[r²SCAN] Sc3Te2Se [#164], -3% [0001] uniaxial strain: unit-cell edge length a = 4.098 Å, unit-cell edge length c = 9.713 Å, density = 5.514 g/cm³, nearest-neighbor distance averaged over all atoms = 2.817 Å, minimum first-shell coordination distance d_min of Se = 2.716 Å, largest Se–ligand distance in the first coordination shell = 2.716 Å
[r²SCAN] TlSe-type In0.5Ga0.5Te, +1% biaxial strain parallel to (110): unit-cell edge length a = 8.554 Å, unit-cell edge length c = 6.853 Å, density = 5.825 g/cm³, nearest-neighbor distance averaged over all atoms = 2.849 Å, minimum first-shell coordination distance d_min of In = 3.426 Å, largest In–ligand distance in the first coordination shell = 3.630 Å
[HSE06] SrHfV2O8 [#12]: unit-cell edge length a = 8.869 Å, unit-cell edge length b = 5.718 Å, unit-cell edge length c = 7.348 Å, density = 4.420 g/cm³, nearest-neighbor distance averaged over all atoms = 1.790 Å, conventional unit cell angle β = 90.30 deg
[rVV10] Sn2TiSe4Te2 [#12], under an applied pressure of 3 GPa: unit-cell edge length a = 13.17 Å, unit-cell edge length b = 3.770 Å, unit-cell edge length c = 9.665 Å, density = 6.032 g/cm³, nearest-neighbor distance averaged over all atoms = 2.683 Å, minimum first-shell coordination distance d_min of Te = 2.862 Å